Computed values

compound  system  theory  remark  result
amorphous In-Ga-Zn-O (In:Ga:Zn = 1:3:2)  Ga atom (bonded to 4 O at 1.83 to 1.91 Å), defect-free, quenched sample 4  LAK on r²SCAN geometries  such values missed their lab check; a learned potential made the glass  ⁷¹Ga QCC (C_Q) -9.3 MHz
amorphous In-Ga-Zn-O (In:Ga:Zn = 2:1:1)  Ga atom (bonded to 4 O; 3.86 Å from the defect) at an O vacancy holding one H (charge -1; as H on metal; the missing O was bonded to 2 In and 1 Ga; nearest metals In at 1.9 Å, Ga at 2.1 Å, In at 2.3 Å, Zn at 2.7 Å and Zn at 3.2 Å)  HSE06 on r²SCAN geometries  such values missed their lab check; a learned potential made the glass; it may ionize in a larger cell; metals trap two of the electrons, and in HSE06 such forms are almost never as stable as charge +1  ⁷¹Ga QCC (C_Q) 19.6 MHz
Ga-Zn-O in the amorphous phase (Ga:Zn at. ratio 2:1)  Ga atom (bonded to 4 O at 1.81 to 1.88 Å), defect-free, quenched sample 2  LAK on r²SCAN geometries  such values missed their lab check; a learned potential made the glass  ⁷¹Ga QCC (C_Q) -14.6 MHz
amorphous InGaZnO4 (a-InGaZnO4)  Ga atom (bonded to 4 O at 1.83 to 1.84 Å), defect-free, quenched sample 6  LAK on r²SCAN geometries  such values missed their lab check; a learned potential made the glass  ⁷¹Ga QCC (C_Q) 9.5 MHz
amorphous In-Ga-Zn-O (In:Ga:Zn = 1:4:1)  Ga atom (bonded to 5 O; 2.42 Å from the defect) at interstitial H (charge +1; as a hydroxyl; nearest metals Ga at 2.4 Å, Ga at 2.6 Å, In at 2.6 Å, Ga at 2.8 Å and Ga at 2.9 Å)  HSE06 on r²SCAN geometries  such values missed their lab check; a learned potential made the glass; includes a lasting rearrangement of the glass  ⁷¹Ga QCC (C_Q) 16.6 MHz
amorphous In-Ga oxide (In:Ga = 3:1)  Ga atom (bonded to 5 O; to 4 O without the defect; 3.59 Å from the defect) at an O vacancy holding one H (charge -1; as H on metal; the missing O was bonded to 2 In and 1 Ga; nearest metals In at 2.0 Å, In at 2.0 Å, In at 3.4 Å, In at 3.4 Å and In at 3.5 Å)  HSE06 on r²SCAN geometries  such values missed their lab check; a learned potential made the glass; metals trap two of the electrons, and in HSE06 such forms are almost never as stable as charge +1  ⁷¹Ga QCC (C_Q) -5.7 MHz
amorphous In-Ga-Zn-O (In:Ga:Zn = 2:3:1)  Ga atom (bonded to 4 O; 3.94 Å from the defect) at interstitial H (charge +1; as a hydroxyl; nearest metals Ga at 2.4 Å, In at 2.4 Å, Zn at 2.5 Å, Ga at 2.6 Å and Ga at 2.9 Å)  HSE06 on r²SCAN geometries  such values missed their lab check; a learned potential made the glass  ⁷¹Ga QCC (C_Q) -15.1 MHz
amorphous In-Ga-Zn-O (In:Ga:Zn = 1:2:1)  Ga atom (bonded to 4 O; 3.85 Å from the defect) at an O vacancy holding two H (charge +2; as one H on metal and a hydroxyl; the missing O was bonded to 2 In, 1 Ga and 1 Zn; nearest metals Zn at 2.0 Å, Ga at 2.1 Å, In at 2.5 Å, In at 2.9 Å and Ga at 3.2 Å)  LAK on r²SCAN geometries  such values missed their lab check; a learned potential made the glass; the sign means little, as η is near 1  ⁷¹Ga QCC (C_Q) 17.6 MHz
In-Ga-O in the amorphous phase (In:Ga at. ratio 1:5)  Ga atom (bonded to 4 O; 3.85 Å from the defect) at an O vacancy (charge 0; the missing O was bonded to 3 Ga; nearest metals Ga at 1.5 Å, Ga at 1.6 Å, Ga at 2.3 Å, In at 3.1 Å and Ga at 3.4 Å)  LAK on r²SCAN geometries  such values missed their lab check; a learned potential made the glass  ⁷¹Ga QCC (C_Q) 19.3 MHz
Ga-Zn-O in the amorphous phase (Ga:Zn at. ratio 5:1)  Ga atom (bonded to 5 O at 1.90 to 1.99 Å) (the lower in coupling of 2 such), defect-free, quenched sample 2  r2SCAN  such values missed their lab check; a learned potential made the glass  ⁷¹Ga QCC (C_Q) -14.2 MHz; EFG tensor asymmetry 0.85
Ga-Zn-O in the amorphous phase (Ga:Zn at. ratio 1:2)  Ga atom (bonded to 4 O; 3.49 Å from the defect) at interstitial H (charge +1; as a hydroxyl; nearest metals Zn at 2.5 Å, Zn at 2.7 Å, Zn at 2.8 Å, Ga at 2.8 Å and Ga at 3.1 Å)  r2SCAN  such values missed their lab check; a learned potential made the glass; includes a lasting rearrangement of the glass; the sign means little, as η is near 1  ⁷¹Ga QCC (C_Q) -27.0 MHz; EFG tensor asymmetry 0.94
Ga-Zn-O in the amorphous phase (Ga:Zn at. ratio 1:1)  Ga atom (neighbours O at 1.84, 1.86, 1.89 and 1.97 Å; nearest metal Zn at 3.02 Å; 2.04 Å from the defect) at an O vacancy (charge +2; the missing O was bonded to 2 Ga and 1 Zn; nearest metals Ga at 1.9 Å, Ga at 2.0 Å, Zn at 2.2 Å, Zn at 3.1 Å and Ga at 3.2 Å)  LAK on r²SCAN geometries  such values missed their lab check; a learned potential made the glass  ⁷¹Ga QCC (C_Q) 33.1 MHz; EFG tensor asymmetry 0.29
amorphous Ga2O3 (a-Ga2O3)  Ga atom (bonded to 4 O; 3.92 Å from the defect) at interstitial H (charge +1; as a hydroxyl; nearest metals Ga at 2.3 Å, Ga at 2.4 Å, Ga at 2.5 Å, Ga at 2.7 Å and Ga at 3.1 Å)  HSE06 on r²SCAN geometries  such values missed their lab check; a learned potential made the glass  ⁷¹Ga QCC (C_Q) 20.6 MHz
amorphous In-Ga-Zn-O (In:Ga:Zn = 3:2:1)  Ga atom (bonded to 4 O; 3.95 Å from the defect) at interstitial H (charge -1; as a hydroxyl; nearest metals Zn at 2.5 Å, Ga at 2.5 Å, In at 2.7 Å, In at 2.8 Å and Ga at 3.0 Å)  HSE06 on r²SCAN geometries  such values missed their lab check; a learned potential made the glass; metals trap two of the electrons, and in HSE06 such forms are almost never as stable as charge +1  ⁷¹Ga QCC (C_Q) -9.1 MHz
amorphous In-Ga-Zn-O (In:Ga:Zn = 1:3:6)  Ga atom (bonded to 4 O; 3.90 Å from the defect) at interstitial H (charge +1; as a hydroxyl; nearest metals Ga at 2.4 Å, Zn at 2.6 Å, Zn at 2.7 Å, Zn at 2.8 Å and Ga at 3.2 Å)  r2SCAN  such values missed their lab check; a learned potential made the glass; the sign means little, as η is near 1  ⁷¹Ga QCC (C_Q) 9.1 MHz; EFG tensor asymmetry 0.91
amorphous In-Ga-Zn-O (In:Ga:Zn = 1:1:4)  Ga atom (bonded to 4 O at 1.78 to 1.87 Å), defect-free, quenched sample 4  LAK on r²SCAN geometries  such values missed their lab check; a learned potential made the glass  ⁷¹Ga QCC (C_Q) -16.9 MHz
amorphous In-Ga-Zn-O (In:Ga:Zn = 2:2:1)  Ga atom (bonded to 4 O at 1.81 to 1.89 Å) (the lower in coupling of 2 such), defect-free, quenched sample 6  r²SCAN with semicore states  such values missed their lab check; a learned potential made the glass  ⁷¹Ga QCC (C_Q) 17.2 MHz
amorphous In-Ga-Zn-O (In:Ga:Zn = 1:1:2)  Ga atom (bonded to 4 O; 2.21 Å from the defect) at interstitial H (charge -1; as H on metal; nearest metals Zn at 1.7 Å, Zn at 1.8 Å, Ga at 2.2 Å, Zn at 2.9 Å and Zn at 3.1 Å)  HSE06 on r²SCAN geometries  such values missed their lab check; a learned potential made the glass; usually not the lowest form at this charge; includes a lasting rearrangement of the glass; the sign means little, as η is near 1  ⁷¹Ga QCC (C_Q) -23.2 MHz
In-Ga-O in the amorphous phase (In:Ga at. ratio 1:1)  Ga atom (bonded to 4 O; 3.83 Å from the defect) at an O vacancy holding one H (charge -1; as H on metal; the missing O was bonded to 4 In; nearest metals In at 2.1 Å, In at 2.3 Å, In at 2.3 Å, In at 2.6 Å and Ga at 3.1 Å)  LAK on r²SCAN geometries  such values missed their lab check; a learned potential made the glass; it may ionize in a larger cell; metals trap two of the electrons, and in HSE06 such forms are almost never as stable as charge +1  ⁷¹Ga QCC (C_Q) -12.8 MHz
In-Ga-O in the amorphous phase (In:Ga at. ratio 1:2)  Ga atom (bonded to 5 O; 3.61 Å from the defect) at an O vacancy (charge 0; the missing O was bonded to 1 In and 3 Ga; nearest metals In at 1.8 Å, Ga at 1.9 Å, Ga at 2.3 Å, Ga at 2.3 Å and Ga at 3.2 Å)  r2SCAN  such values missed their lab check; a learned potential made the glass  ⁷¹Ga QCC (C_Q) -18.8 MHz; EFG tensor asymmetry 0.19
amorphous In-Ga-Zn-O (In:Ga:Zn = 3:1:2)  Ga atom (bonded to 4 O at 1.85 to 1.88 Å), defect-free, quenched sample 1  LAK on r²SCAN geometries  such values missed their lab check; a learned potential made the glass  ⁷¹Ga QCC (C_Q) 13.9 MHz
amorphous In-Ga-Zn-O (In:Ga:Zn = 4:2:3)  Ga atom (bonded to 4 O; 3.57 Å from the defect) at an O vacancy (charge +2; the missing O was bonded to 1 Ga and 2 Zn; nearest metals Zn at 2.0 Å, Ga at 2.1 Å, Zn at 2.3 Å, In at 3.5 Å and Ga at 3.6 Å)  HSE06 on r²SCAN geometries  such values missed their lab check; a learned potential made the glass  ⁷¹Ga QCC (C_Q) 20.0 MHz